Crystal; Symmetry; Case; Method; Remark; Result; lab value
rutile (TiO2); -; on the r2SCAN structure; B3LYP; -; calculated bandgap energy 3.7 eV; band gap 3.0 eV (rutile, direct)
orthorhombic AgCd2GaS4; Pmn2_1, no. 31; on the r2SCAN structure; an optimally tuned hybrid with spin-orbit coupling; -; calculated bandgap energy 2.7 eV; optical gap 2.15 eV (orthorhombic, 300 K)
hexagonal WC; P-6m2; -; PET-OMATPES (a learned potential that was trained on r2SCAN), at its own relaxed structure and not DFT's; -; ΔHf -0.2 eV per atom; formation enthalpy -9.1 kcal/mol (hexagonal)
orthorhombic K2SO4; -; -; HSE06; the highest of several in any direction; ωLO(Γ) 1218 cm⁻¹; -
cubic CdO; Fm-3m, no. 225; -; B3LYP; -; "highest zone-centre mode frequency (LO/TO splitting included) 451 cm⁻¹; ωLO(Γ) 451 cm⁻¹"; zone-centre LO phonon 527 cm⁻¹ (cubic)
AlB2-type TaB2; P6/mmm, no. 191; -; optB88-vdW; -; ΔHf -0.6 eV per atom; formation enthalpy -0.7227 eV/atom (hexagonal, 298 K)
hexagonal CsTi3Bi5; P6/mmm, no. 191; -; r2SCAN+rVV10; -; net magnetization 0.0 μB per atom; -
cubic CrSi; P2_13, no. 198; -; rVV10; -; ΔHf -0.2 eV per atom; formation enthalpy -13.1 kcal/mol, or -0.284 eV/atom (298 K)